DFT results

rock-salt HfN [Fm-3m] by DFT-r2SCAN => density of electronic states g(E) within roughly 0.2 eV on either side of the Fermi level 0.290 states/eV per atom, mean magnitude of the group velocity on the Fermi surface 11.35 10⁵ m/s
orthorhombic ordered W<sub>0.5</sub>Mo<sub>0.5</sub>GeSi [Cmmm], (010) surface plane, 16.2 Å thick film by DFT-PBE => density of electronic states g(E) within roughly 0.2 eV on either side of the Fermi level 0.359 states/eV per atom
orthorhombic TiSi [Cmmm], (100) surface plane, 9.1 Å thick film by vdW-DF-cx => density of electronic states g(E) within roughly 0.2 eV on either side of the Fermi level 0.802 states/eV per atom
SrRu2As2 [I4/mmm] by DFT-PBE => density of electronic states g(E) within roughly 0.2 eV on either side of the Fermi level 0.338 states/eV per atom
monoclinic VTaTe<sub>4</sub> [P2/m], freestanding sheet, 2-layer slab by MS2 => density of electronic states g(E) within roughly 0.2 eV on either side of the Fermi level 0.400 states/eV per atom, spin polarisation of the electronic states near the Fermi level 9.59 %, max. atomic spin moment m<sub>s</sub> 1.558 μB
tetragonal ordered Ta<sub>2</sub>Se<sub>0.5</sub>S<sub>0.5</sub> [P4mm], freestanding sheet, 2-layer slab by DFT-PBEsol => density of electronic states g(E) within roughly 0.2 eV on either side of the Fermi level 0.567 states/eV per atom
millerite (NiS) [R3m], (11-20) surface, 18.8 Å film by DFT-PBE => density of electronic states g(E) within roughly 0.2 eV on either side of the Fermi level 0.516 states/eV per atom
TiRu2Cu [P4/mmm], (110) surface, 4.3 Å film by DFT-r2SCAN => density of electronic states g(E) within roughly 0.2 eV on either side of the Fermi level 0.915 states/eV per atom
tetragonal ZrFePdSi<sub>2</sub> [I-4m2], (100) surface plane, 7.7 Å thick film by DFT-PBEsol (remark: doubtful) => density of electronic states g(E) within roughly 0.2 eV on either side of the Fermi level 0.859 states/eV per atom
NiFe [C2/m], (100) surface, 8.2 Å film by DFT-PBE => density of electronic states g(E) within roughly 0.2 eV on either side of the Fermi level 1.087 states/eV per atom, spin polarisation of the electronic states near the Fermi level -70.86 %, max. atomic spin moment m<sub>s</sub> 2.817 μB
4H-Cu, (0001) surface plane, 10.5 Å thick film by DFT-PBE => density of electronic states g(E) within roughly 0.2 eV on either side of the Fermi level 0.337 states/eV per atom
orthorhombic Zr<sub>2</sub>TiN<sub>3</sub> [Immm] by DFT (LDA) => density of electronic states g(E) within roughly 0.2 eV on either side of the Fermi level 0.385 states/eV per atom
CuSnO2 [P4mm], sheet, 3 layers by PBE+D3 (remark: doubtful) => density of electronic states g(E) within roughly 0.2 eV on either side of the Fermi level 0.273 states/eV per atom
rhombohedral Li<sub>2</sub>Zn [R3m] by PBE+D4 => density of electronic states g(E) within roughly 0.2 eV on either side of the Fermi level 0.385 states/eV per atom, mean magnitude of the group velocity on the Fermi surface 8.765 10⁵ m/s
CoFe, (010)-oriented film, approximately 10 Å thick, {110} in cubic notation, with copper replacing the outermost iron by DFT-PBEsol => density of electronic states g(E) within roughly 0.2 eV on either side of the Fermi level 0.996 states/eV per atom, spin polarisation of the electronic states near the Fermi level -61.99 %, max. atomic spin moment m<sub>s</sub> 2.618 μB
monoclinic Pt<sub>3</sub>Ag<sub>2</sub> [C2/m], (001) surface plane, 13.5 Å thick film by DFT-PBEsol => density of electronic states g(E) within roughly 0.2 eV on either side of the Fermi level 0.869 states/eV per atom